Computed values

HSE06//r2SCAN+rVV10 gives the removal of one surface atom as H2O(g) on initially bare ZrO2(-111) (monoclinic phase) + 1.5 HF/nm² adsorbed (1.33 nm² surface cell) (remark: not checked against measurements; an upper bound) a ΔE_rem (minimum over sites found, any ligands supplied by the surface) of 1.76 eV.
rev-vdW-DF2//r2SCAN+rVV10 gives the removal of one surface atom as Ge(g) on originally adsorbate-free Ge(100) with buckled dimer rows in p(2×2) order, with 6.3 N nm⁻² added by adsorption (1.28 nm² surface cell) (remark: not checked against measurements; a rebuilt layer, which a real surface needn't reach; an upper bound) a ΔE_rem (minimum over sites found, any ligands supplied by the surface) of 5.10 eV.
RPBE//r2SCAN+rVV10 predicts that the removal of one surface atom as AlF3(g) on AlN(10-10), with one F on each top Al and one H on each top N, after replacing 1.1 N per nm² by 3 F each (0.93 nm² surface cell) (remark: not checked against measurements; a rebuilt layer, which a real surface needn't reach; an upper bound) has a ΔE_rem (minimum over sites found, any ligands supplied by the surface) of 0.97 eV.
RPBE//r2SCAN+rVV10 predicts that the removal of one surface atom as H2O(g) on initially clean amorphous HfO2 after adsorption of 5.0 HCl/nm² (1.20 nm² surface cell) (remark: not checked against measurements; a rebuilt layer, which a real surface needn't reach; an upper bound; one patch of a glass that a learned potential made) has a ΔE_rem (minimum over sites found, any ligands supplied by the surface) of 0.93 eV.
r2SCAN+rVV10 predicts that the removal of one surface atom as H2O(g) on previously adsorbate-free (110) face of rutile-structure TiO2 loaded with 7.8 HF per square nanometer (1.15 nm² surface cell) (remark: not checked against measurements; a rebuilt layer, which a real surface needn't reach; an upper bound; sensitive to the slab's thickness) has a ΔE_rem (minimum over sites found, any ligands supplied by the surface) of 0.85 eV.
r2SCAN+rVV10 predicts that the removal of one surface atom as SiF2(g) on Si(111) terminated with 1 ML H (one per top Si atom) and loaded with 5.2 HF/nm² (1.15 nm² surface cell) (remark: not checked against measurements; a rebuilt layer, which a real surface needn't reach; an upper bound) has a ΔE_rem (minimum over sites found, any ligands supplied by the surface) of 1.59 eV.
RPBE//r2SCAN+rVV10 predicts that the removal of one surface atom as CuI2(g) on I-adsorbed Cu(111) (θ = 6.1 I/nm², initially adsorbate-free surface) (0.66 nm² surface cell) (remark: not checked against measurements; an upper bound) has a ΔE_rem (minimum over sites found, any ligands supplied by the surface) of 2.76 eV.
HSE06//r2SCAN+rVV10 gives the removal of one surface atom as SiCl4(g) on initially bare β-Si3N4(10-10), after adsorbing 13.6 Cl per nm² (1.32 nm² cell) (remark: not checked against measurements; a rebuilt layer, which a real surface needn't reach; an upper bound) a ΔE_rem (minimum over sites found, any ligands supplied by the surface) of 1.72 eV.
rev-vdW-DF2//r2SCAN+rVV10 gives the removal of one surface atom as H2O(g) on reconstructed hydroxylated hexagonal La2O3(0001) with OH groups after adsorption of 0.8 HCl/nm² (1.20 nm² surface cell) (remark: not checked against measurements; an upper bound) a ΔE_rem (minimum over sites found, any ligands supplied by the surface) of 1.39 eV.
rev-vdW-DF2//r2SCAN+rVV10 gives the removal of one surface atom as SiCl(g) on Si0.5Ge0.5(100)-(2×1), with one H on each dimer atom, after replacing 0.8 H per nm² by Cl (1.23 nm² cell) (remark: not checked against measurements; an upper bound; one random arrangement of the alloy) a ΔE_rem (minimum over sites found, any ligands supplied by the surface) of 5.12 eV.
RPBE//r2SCAN+rVV10 predicts that the removal of one surface atom as Ni(g) on H-adsorbed Ni(110) (θ = 17.7 H/nm², initially adsorbate-free surface) (0.68 nm² surface cell) (remark: not checked against measurements; an upper bound; its electronic state is in doubt) has a ΔE_rem (minimum over sites found, any ligands supplied by the surface) of 4.36 eV.
rev-vdW-DF2//r2SCAN+rVV10 predicts that the removal of one surface atom as WO3(g) on initially bare W(110), after adsorbing 21.2 O per nm² (0.85 nm² cell) (remark: not checked against measurements; a rebuilt layer, which a real surface needn't reach; an upper bound; this coverage is unstable against its neighbours, or a lower structure was missed) has a ΔE_rem (minimum over sites found, any ligands supplied by the surface) of 5.17 eV.
RPBE//r2SCAN+rVV10 gives the removal of one surface atom as SnCl4(g) on initially bare rutile SnO2(110), after replacing 3.1 O per nm² by 2 Cl each (1.29 nm² cell) (remark: not checked against measurements; an upper bound; sensitive to the slab's thickness) a ΔE_rem (minimum over sites found, any ligands supplied by the surface) of 1.17 eV.
RPBE//r2SCAN+rVV10 predicts that the removal of one surface atom as InBr3(g) on initially bare bixbyite In2O3(111), after adsorbing 5.1 HBr per nm² (1.78 nm² cell) (remark: not checked against measurements; a rebuilt layer, which a real surface needn't reach; an upper bound) has a ΔE_rem (minimum over sites found, any ligands supplied by the surface) of 0.65 eV.
rev-vdW-DF2//r2SCAN+rVV10 predicts that the removal of one surface atom as GaF3(g) on GaN(0001), with OH on three in four of the top Ga atoms and H2O on the rest, after replacing 5.7 OH per nm² by F (1.05 nm² cell) (remark: not checked against measurements; an upper bound; the polar slab has an unscreened field; the starting surface has a lower form) has a ΔE_rem (minimum over sites found, any ligands supplied by the surface) of 6.34 eV.
RPBE//r2SCAN+rVV10 gives the removal of one surface atom as PtCl4(g) on Cl-adsorbed Pt(111) (θ = 5.0 Cl/nm², initially adsorbate-free surface) (0.80 nm² surface cell) (remark: not checked against measurements; an upper bound; r2SCAN+rVV10's magnetism here may be an artefact) a ΔE_rem (minimum over sites found, any ligands supplied by the surface) of 3.45 eV.
rev-vdW-DF2//r2SCAN+rVV10 predicts that the removal of one surface atom as AgCl(g) on Cl-adsorbed Ag(100) (θ = 3.0 Cl/nm², initially adsorbate-free surface) (1.33 nm² surface cell) (remark: not checked against measurements; an upper bound) has a ΔE_rem (minimum over sites found, any ligands supplied by the surface) of 3.12 eV.
rev-vdW-DF2//r2SCAN+rVV10 predicts that the removal of one surface atom as GaF3(g) on reconstructed clean β-Ga2O3(010) surface after replacement of 7.3 O atoms per nm² with 2 F each (1.37 nm² surface cell) (remark: not checked against measurements; a rebuilt layer, which a real surface needn't reach; an upper bound) has a ΔE_rem (minimum over sites found, any ligands supplied by the surface) of 3.95 eV.
rev-vdW-DF2//r2SCAN+rVV10 gives the removal of one surface atom as CH4(g) on H/diamond(100), coverage 15.8 H nm⁻², adsorbed on the clean 2×1 reconstruction with symmetric dimers (1.01 nm² surface cell) (remark: not checked against measurements; an upper bound; r2SCAN+rVV10's magnetism here may be an artefact) a ΔE_rem (minimum over sites found, any ligands supplied by the surface) of 8.61 eV.
rev-vdW-DF2//r2SCAN+rVV10 predicts that the removal of one surface atom as RuH(g) on initially bare RuAl(110), after adsorbing 16.0 H per nm² (1.00 nm² cell) (remark: not checked against measurements; an upper bound; r2SCAN+rVV10's magnetism here may be an artefact) has a ΔE_rem (minimum over sites found, any ligands supplied by the surface) of 7.13 eV.
rev-vdW-DF2//r2SCAN+rVV10 gives the removal of one surface atom as ZnF2(g) on restructured fluorinated (10-10)-oriented wurtzite ZnO surface with F, after exchanging 3.0 × 10¹⁴ O atoms/cm² for 2 F apiece (1.34 nm² surface cell) (remark: not checked against measurements; a rebuilt layer, which a real surface needn't reach; an upper bound) a ΔE_rem (minimum over sites found, any ligands supplied by the surface) of 2.59 eV.
rev-vdW-DF2//r2SCAN+rVV10 predicts that the removal of one surface atom as RuOF4(g) on 0.25 ML O(hcp)-(2×2)/Ru(0001) + 23.8 F(ads) per nm² (1.01 nm² surface cell) (remark: not checked against measurements; a rebuilt layer, which a real surface needn't reach; an upper bound) has a ΔE_rem (minimum over sites found, any ligands supplied by the surface) of 3.55 eV.
r2SCAN+rVV10 gives the removal of one surface atom as AlCl3(g) on Cl-adsorbed Al(111) (θ = 7.3 Cl/nm², initially adsorbate-free surface) (0.83 nm² surface cell) (remark: not checked against measurements; a rebuilt layer, which a real surface needn't reach; an upper bound) a ΔE_rem (minimum over sites found, any ligands supplied by the surface) of 1.35 eV.
rev-vdW-DF2//r2SCAN+rVV10 gives the removal of one surface atom as SiH2(g) on 4H-SiC(0001), with one H on each top Si atom, after adsorbing 6.1 H per nm² (0.98 nm² cell) (remark: not checked against measurements; a rebuilt layer, which a real surface needn't reach; an upper bound; on the hexagonally stacked one of this polytype's two terraces) a ΔE_rem (minimum over sites found, any ligands supplied by the surface) of 3.73 eV.
rev-vdW-DF2//r2SCAN+rVV10 gives the removal of one surface atom as TiH(g) on initially bare TiN(100), after adsorbing 8.4 H per nm² (0.71 nm² cell) (remark: not checked against measurements; a rebuilt layer, which a real surface needn't reach; an upper bound) a ΔE_rem (minimum over sites found, any ligands supplied by the surface) of 7.88 eV.
rev-vdW-DF2//r2SCAN+rVV10 predicts that the removal of one surface atom as MoO2F2(g) on Mo(110) precovered with 0.5 ML O in threefold hollow sites (2×1), with 7.2 F/nm² then adsorbed (1.12 nm² surface cell) (remark: not checked against measurements; a rebuilt layer, which a real surface needn't reach; an upper bound) has a ΔE_rem (minimum over sites found, any ligands supplied by the surface) of 5.09 eV.
r2SCAN+rVV10 predicts that the removal of one surface atom as AlF3(g) on amorphous Al2O3 with OH (rearranged, 3.6 HF adsorbed per nm²) (1.11 nm² surface cell) (remark: not checked against measurements; a rebuilt layer, which a real surface needn't reach; an upper bound; one patch of a glass that a learned potential made) has a ΔE_rem (minimum over sites found, any ligands supplied by the surface) of 5.91 eV.
r2SCAN+rVV10 gives the removal of one surface atom as H2O(g) on H/a-InGaZnO4 (3.4 atoms nm⁻² adsorbed on the clean surface) (1.16 nm² surface cell) (remark: not checked against measurements; a rebuilt layer, which a real surface needn't reach; an upper bound; one patch of a glass that a learned potential made) a ΔE_rem (minimum over sites found, any ligands supplied by the surface) of 2.11 eV.
HSE06//r2SCAN+rVV10 predicts that the removal of one surface atom as SiF4(g) on F-substituted α-quartz SiO2(0001) (4.9 O nm⁻² removed from the clean siloxane surface, 2 F added per O removed) (1.44 nm² surface cell) (remark: not checked against measurements; a rebuilt layer, which a real surface needn't reach; an upper bound) has a ΔE_rem (minimum over sites found, any ligands supplied by the surface) of 5.58 eV.
rev-vdW-DF2//r2SCAN+rVV10 predicts that the removal of one surface atom as IrCl3(g) on Ir(111), with a quarter layer of O in fcc hollows (2×2), after adsorbing 11.8 Cl per nm² (1.02 nm² surface cell) (remark: not checked against measurements; a rebuilt layer, which a real surface needn't reach; an upper bound; r2SCAN+rVV10's magnetism here may be an artefact) has a ΔE_rem (minimum over sites found, any ligands supplied by the surface) of 3.73 eV.
RPBE//r2SCAN+rVV10 gives the removal of one surface atom as GaCl(g) on clean GaAs(110) surface after uptake of 1.5 Cl atoms/nm² (1.35 nm² surface cell) (remark: not checked against measurements; an upper bound) a ΔE_rem (minimum over sites found, any ligands supplied by the surface) of 1.34 eV.
rev-vdW-DF2//r2SCAN+rVV10 gives the removal of one surface atom as InH3(g) on clean InP(110) surface after uptake of 5.4 H atoms/nm² (1.47 nm² surface cell) (remark: not checked against measurements; an upper bound) a ΔE_rem (minimum over sites found, any ligands supplied by the surface) of 3.60 eV.